DFT results

Ni4GeSi in Pmn21, -1% uniaxial strain along [010]; PET-MAD-S 1.6 (machine-learned potential); elastic strain energy: 0.504 meV atom⁻¹; uniaxial stress σ (positive in tension): -1.495 GPa
monoclinic WMo5N6 in C2/m, +4.5% shear, axes [100] and [010]; PET-OMat-S (machine-learned potential); elastic strain energy: 16.72 meV atom⁻¹; shearing stress: 11.73 GPa
trigonal platinum disulphide (PtS2) in P-3m1, uniaxial strain ε = -1% along [11-20]; PBE+D3(BJ); elastic strain energy: 0.920 meV atom⁻¹; uniaxial stress σ (positive in tension): -1.718 GPa
HgCdSe2 in P3m1, +1.5% shear strain between [1-100] and [0001]; Stillinger-Weber (force field); elastic strain energy: 0.439 meV atom⁻¹; shearing stress: 0.333 GPa
rock-salt HfN in Fm-3m, +1.5% biaxial strain in the (001) plane; MACE-MPA-0 (machine-learned potential); elastic strain energy: 8.516 meV atom⁻¹; half-trace of the in-plane stress tensor (compression negative): 7.531 GPa
hexagonal Sb2Te in P-3m1, +0.5% biaxial strain in the (0001) plane; PBE+D3(BJ); elastic strain energy: 0.337 meV atom⁻¹; half-trace of the in-plane stress tensor (compression negative): 0.387 GPa
PbO, sheet, +1.5% uniaxial strain in its plane, at right angles to a shortest lattice vector; DFT-PBE; elastic strain energy: -0.025 meV atom⁻¹; σ2D (uniaxial, tensile positive): -0.012 N/m
hexagonal TiNbAlC in P-6m2, -0.8% (0001) biaxial strain; PET-OMAD-S (machine-learned potential); elastic strain energy: 1.754 meV atom⁻¹; half-trace of the in-plane stress tensor (compression negative): -2.536 GPa
monoclinic ordered Mg0.5Zn0.5Se in Cm, +1.6% (100) biaxial strain, out-of-plane dimension fixed; PET-MAD-S 1.6 (machine-learned potential); elastic strain energy: 4.697 meV atom⁻¹; half-trace of the in-plane stress tensor (compression negative): 1.857 GPa
In2NP in Pmc21, +2% uniaxial strain along [100]; SevenNet-l3i5+D3(BJ) (machine-learned potential); elastic strain energy: 1.707 meV atom⁻¹; uniaxial stress σ (positive in tension): 1.377 GPa
Sr2AlNbO6 in P4/mmm, +1.6% biaxial strain in the (001) plane, other dimensions held; optB88-vdW; elastic strain energy: 8.089 meV atom⁻¹; half-trace of the in-plane stress tensor (compression negative): 6.457 GPa
orthorhombic Ba2Ta2O7 in Imma, +0.75% (010) biaxial strain; DFT-PBE; elastic strain energy: 1.075 meV atom⁻¹; half-trace of the in-plane stress tensor (compression negative): 1.716 GPa
monoclinic ordered W0.4Mo0.6 in C2/m, uniaxial ε_[001] = +2%, ε⊥ = 0; EAM (force field); elastic strain energy: 8.738 meV atom⁻¹; uniaxial stress σ (positive in tension): 8.656 GPa
2H-zinc monosulfide, uniaxial ε_[0001] = +2.25%, ε⊥ = 0; Stillinger-Weber (force field); elastic strain energy: 3.131 meV atom⁻¹; uniaxial stress σ (positive in tension): 2.218 GPa
In2Ga3PSb4 in R3m, -1% biaxial strain in the (10-10) plane; DFT-PBE; elastic strain energy: 1.752 meV atom⁻¹; half-trace of the in-plane stress tensor (compression negative): -0.885 GPa
cubic NbFeCoSi in F-43m, uniaxial strain ε = -3% along [110]; CHGNet 0.3.0 (machine-learned potential); elastic strain energy: -2.373 meV atom⁻¹; uniaxial stress σ (positive in tension): 0.730 GPa
tetragonal BiSi2NbO8 in I-4m2, uniaxial strain ε = +0.75% along [001]; PET-OMat-S (machine-learned potential); elastic strain energy: 0.701 meV atom⁻¹; uniaxial stress σ (positive in tension): 2.488 GPa
monoclinic Ge2CO6 in C2, +0.8% (001) biaxial strain; SevenNet-l3i5+D3(BJ) (machine-learned potential); elastic strain energy: 0.497 meV atom⁻¹; half-trace of the in-plane stress tensor (compression negative): 0.872 GPa
monoclinic ordered Zr0.5Hf0.5O2 in P2_1/c, uniaxial strain ε = -2.25% along [001]; MACE-MPA-0+D3(BJ) (machine-learned potential); elastic strain energy: 3.365 meV atom⁻¹; uniaxial stress σ (positive in tension): -3.599 GPa
hexagonal Mn3Ir in P6_3/mmc, +5.4% shear, axes [1-100] and [0001]; MACE-MPA-0 (machine-learned potential); elastic strain energy: 8.742 meV atom⁻¹; shearing stress: 4.347 GPa
tetragonal Ba2PbSnO6 in P4/mmm, uniaxial strain ε = +1.5% along [100]; MACE-MPA-0 (machine-learned potential); elastic strain energy: 1.744 meV atom⁻¹; uniaxial stress σ (positive in tension): 2.390 GPa
hexagonal CaFCl in P6_3/mmc, +2% (11-20) biaxial strain; DFT-r2SCAN; elastic strain energy: 2.971 meV atom⁻¹; half-trace of the in-plane stress tensor (compression negative): 1.272 GPa
CdZnO2 in Cm, -3% biaxial strain in the (001) plane; DFT-PBEsol; elastic strain energy: 8.921 meV atom⁻¹; half-trace of the in-plane stress tensor (compression negative): -3.554 GPa
tetragonal ordered TlTa0.5Nb0.5O3 in P4/mmm, uniaxial strain ε = +1% along [110]; DFT (LDA) (remark: doubtful: it includes the strain energy of another functional's geometry); elastic strain energy: 2.517 meV atom⁻¹